Computed values

We ran optB88-vdW//rev-vdW-DF2 on Si(CH₃)(OC(CH₃)(CHC(CH₃)(O)))* → SiOC(CH₃)(CHC(CH₃)(O))* + CH₃* on Cu(111) (remark: the same calculation in rev-vdW-DF2 missed its lab check) and found that its activation barrier from the adsorbed reactant is 1.48 eV.

When the gas-phase dissociative electron attachment e⁻ + TiCpMe → TiMe + Cp⁻ is calculated with B2GP-PLYP-D3(BJ)//ωB97X-D3(BJ) (remark: not checked against measurements), the thermochemical threshold energy at 0 K is 2.61 eV.